Simulation summary

At the DFT-r2SCAN level, the (001) surface of Ti2Ta2C3 [C2/m] shows an E$_{ad}$ (intact H$_2$O, r2SCAN) of -1.07 eV.
At the DFT-r2SCAN level, the (110) face of FeGa$_4$ [Im$\bar{3}$m, cubic] shows an E$_{ad}$ (intact H$_2$O, r2SCAN) of -0.32 eV.